DFT results

Zn$_{2}$Fe$_{2}$O$_{5}$ (P6$_{3}$/mmc) / r2SCAN+U / heat of formation: -1.6 eV/atom
Rb$_{2}$TcI$_{6}$ (Fm$\bar{3}$m) / r2SCAN+rVV10 / V/N: 40 Å³/atom